First-principles data

Formula	Space group	Case	Theory	Remark	Isotropic ²⁰⁷Pb hyperfine coupling a [MHz]	Anisotropic ²⁰⁷Pb hyperfine constant b (A∥ = a + 2b) [MHz]
α-Al2O3	R-3c	Pb on Al's site, charge 0, spin 1/2, about C3 symmetry, nucleus: Pb with 6 O at 2.10 to 2.33 Å, part of the defect and with the most spin	r²SCAN on HSE06 geometries	the isotropic part lacks core polarization	41990	38.8